First-principles data

- fresnoite-type Ba2VSi2O8: r²SCAN+U splitting (bipolar) 0.00 eV